Simulation summary

r²SCAN predicts that the (011) surface of NaMgBi (space group Pbca, #61) has a surface energy per unit area of 0.45 J/m². AMSET without the carriers' screening of phonons (r2SCAN's bands fitted to HSE06's, with spin-orbit coupling) predicts that Be3N2 (triberyllium dinitride) (space group P63/mmc, #194) (temperature: 300, bands: hse06, carriers: electrons, doping: 19) has an AMSET-calculated electron mobility μ_e at 300 K of 608 cm²/(V s), an AMSET-calculated n-type mobility at 300 K along the axis with the second-highest mobility of 481 cm²/(V s), a Fröhlich scattering fraction for electrons in the impurity-free crystal at 300 K of 97 %, a Fröhlich scattering rate for electrons in the pristine material at 300 K of 8.2 per ps, an AMSET-calculated mobility at 300 K for an electron concentration of 10¹⁹ cm⁻³ of 223 cm²/(V s) and an electron conductivity σ_n at 300 K (10¹⁹ electrons/cm³, AMSET) of 357 S/cm. AMSET without the carriers' screening of phonons (r2SCAN's bands fitted to HSE06's, with spin-orbit coupling) predicts that Au2InGaTe4 (space group I222, #23) (temperature: 600, bands: hse06, carriers: holes, doping: 19) has a S (AMSET, p = 10¹⁹ cm⁻³, T = 600 K) of 504 μV/K, an AMSET power factor S²σ at optimal hole doping at 600 K of 21.5 μW/(cm K²), an AMSET best-axis power factor S²σ at optimal hole doping at 600 K of 39.2 μW/(cm K²), a p-type power factor anisotropy at 600 K (AMSET, best-axis peak over worst-axis value at the same doping) of 3.2 and a peak p-type ZT at 600 K with an assumed lattice thermal conductivity of 0.83. r²SCAN predicts that LuMn4Be10SiAs9 (space group Cm) has a heat of formation of -0.30 eV/atom.